First-principles data

BiInNi (space group F-43m, no. 216), (110) facet, 11.2 Å thick film
functional: r²SCAN
mean distance to the nearest neighbour: 2.678 Å
distance between the film's outermost nuclei: 9.242 Å
shortest distance between two atoms: 2.546 Å

BaClNSr (space group R3m, no. 160), (11-20) facet, 3.9 Å thick film
functional: HSE06
mean distance to the nearest neighbour: 2.558 Å
distance between the film's outermost nuclei: 2.175 Å
shortest distance between two atoms: 2.368 Å

HgNa2Se4Sn (space group I-4, no. 82), (100) facet, 6.7 Å thick film
functional: HSE06
mean distance to the nearest neighbour: 2.564 Å
distance between the film's outermost nuclei: 8.153 Å
shortest distance between two atoms: 2.437 Å

InMg2Y3 (space group P4/mmm, no. 123), (110) facet, 8.0 Å thick film
functional: r²SCAN
mean distance to the nearest neighbour: 3.217 Å
distance between the film's outermost nuclei: 5.485 Å
shortest distance between two atoms: 3.163 Å